Calculated properties

1. CeCo4B4 in #137: r2SCAN nearest-neighbour spacing d(B–B) 1.75 Å, d_NN(Co–B) 2.07 Å, d_NN(Ce–Co) 2.84 Å
2. Ba2PdIn2 in #12: r2SCAN d_NN(Pd–In) 2.77 Å, d_NN(Ba–Pd) 3.41 Å
3. TlV4O8 in #8: r²SCAN+U d_NN(V–O) 1.81 Å, d_NN(Tl–O) 2.92 Å
4. tribarium tungstate in #148: r2SCAN d_NN(W–O) 1.94 Å, d_NN(Ba–O) 2.63 Å
5. Rb2CoF5 in #47: r²SCAN+U d_NN(Co–F) 1.89 Å, d_NN(Rb–F) 2.94 Å
6. TlBiSnTe3 in #11: r²SCAN+rVV10 d_NN(Sn–Te) 2.95 Å, d_NN(Bi–Te) 3.07 Å, d_NN(Tl–Te) 3.36 Å
7. YAgZnAl in #216: r2SCAN d_NN(Ag–Al) 2.90 Å, d_NN(Y–Ag) 2.90 Å, d_NN(Y–Zn) 2.90 Å
8. SrPd5H8 in #1: r2SCAN d_NN(Pd–H) 1.72 Å, d_NN(Sr–H) 2.51 Å
9. Ti4GaSiC2 in P-6m2: r2SCAN d_NN(Ti–C) 2.10 Å, d_NN(Ti–Si) 2.69 Å, d_NN(Ti–Ga) 2.81 Å
10. Fe2Ir9Cu in P4/mmm: r2SCAN d_NN(Fe–Ir) 2.66 Å, nearest-neighbour spacing d(Ir–Ir) 2.68 Å, d_NN(Ir–Cu) 2.69 Å
11. silicon disulfide in #5: r²SCAN+rVV10 d_NN(Si–S) 2.12 Å
12. Gd3Ni2Rh2Si4 in Immm: r2SCAN d_NN(Ni–Si) 2.29 Å, d_NN(Rh–Si) 2.39 Å, d_NN(Gd–Si) 2.97 Å, d_NN(Gd–Ni) 3.05 Å